[DFT-PBEsol] Co3MnNi2Pt2 [P-4m2], at 8 GPa: DOS near EF (about ±0.2 eV) = 1.137 states/eV per atom, degree of spin polarisation around EF = -11.32 %, largest on-site spin moment = 3.090 μ_B
[DFT-HSE06] AsBiLu2 [P4/nmm]: formation energy per atom = -0.9 eV per atom
[DFT-r2SCAN] AlLaSe2 [Cm], at 6 GPa: lowest photon energy hν with α ≥ 10 μm⁻¹ = 1.321 eV, R(589 nm) = 44.01 %, optical constant n at 589 nm = 4.044, extinction coefficient k at 589 nm = 1.857, optical constant n at 193 nm = 2.064, extinction coefficient k at 193 nm = 2.201
[r²SCAN+rVV10] C4H16Cl6N2Pt [Immm], -2.4% uniaxial strain along [100] (remark: doubtful): directionally averaged hole effective mass (harmonic mean) = 4.795 mₑ